[PBEsol on HSE06 geometries] wurtzite GaN (P6₃mc, no. 186), B_Ga–Fe_Ga, charge +1, spin 3, about C1 symmetry, nucleus: Fe with 4 N at 1.94 to 2.06 Å, part of the defect and with the most spin (remark: transition-metal guests' couplings missed their lab check; a state with opposed spins is lower; not HSE06's ground state; the orbital term is left out, and may be large): isotropic ⁵⁷Fe hyperfine coupling a = -9.28 MHz, axial ⁵⁷Fe hyperfine coupling b (A∥ = a + 2b) = -0.17 MHz